First-principles data

When tetragonal PaIr$_{2}$B$_{2}$C in No. 139 is calculated with r2SCAN, the net magnetization is 0.11 μB per atom.

When the monoclinic PdPtCu (013) surface in No. 10 is calculated with r2SCAN, the work function φ is 5.25 eV.